Computed values

r2SCAN meta-GGA gives O12Re3U [Im-3m, no. 229] (remark: doubtful: the cell and its end members may not have kept one structure) an energy of mixing ΔE_mix (reference states: UO3 and ReO3, both in space group Pm-3m) of 125.4 meV atom⁻¹.

GAM gives U3ReO12 [Im-3m] (remark: doubtful: the cell and its end members may not have kept one structure) an energy of mixing ΔE_mix (reference states: UO3 and ReO3, both in space group Pm-3m) of 39.65 meV atom⁻¹.